Calculated properties

When tetragonal InBN<sub>2</sub> (space group P-4m2) is calculated with LDA+SOC, the electron effective mass is 0.17 electron masses. When monoclinic BiYLi<sub>2</sub>Te<sub>4</sub> (space group P2/m) is calculated with optB88-vdW (remark: doubtful), the electron effective mass is 0.27 electron masses. When Hf2TiGeC4 (space group P3m1) is calculated with HSE, the electron effective mass is 0.53 electron masses. When trigonal BeCd<sub>3</sub>S<sub>3</sub>Te (space group P3m1) is calculated with HISS, the electron effective mass is 0.20 electron masses.